Calculated properties

ordered In₀.₈₇₅Ga₀.₁₂₅Te₀.₂₅Se₀.₇₅ (Pm); r2SCAN+D3(BJ); lattice constant a: 7.050 Å; lattice constant b: 4.065 Å; lattice constant c: 16.99 Å
D022 vanadium trialuminide, Sc_{V}, 1 out of 9; DFT-PBEsol; substitution energy: 0.04 eV
Tl₅F₃Br₂ (C2/m), (010) face, 8.6 Å thick film; DFT-PBEsol; electron affinity: 2.60 eV
calcium nitride fluoride (Fd3̄m), (001) face, 4.9 Å thick film; DFT-HSE06; computed band gap: 1.90 eV
Ti-Mo-Zn compound Ti₅MoZn₄ (P4/mmm), (110) face, 4.5 Å thick film; DFT-r2SCAN; surface energy: 1.99 J/m2
barium manganese oxide (Ba₂MnO₄) (I4/mmm), (100) face, 9.8 Å thick film; HSE03 (remark: not the ground state); computed band gap: 0.00 eV
MoVS2Se2 (P-6m2), neutral Se-on-Mo antisite, 24-atom cell, from the pure elements; rev-vdW-DF2; formation energy: 5.12 eV
CsKCd2Sb2 (P-3m1), (11-20) surface, 4.8 Å film; DFT-r2SCAN; electron affinity: 1.93 eV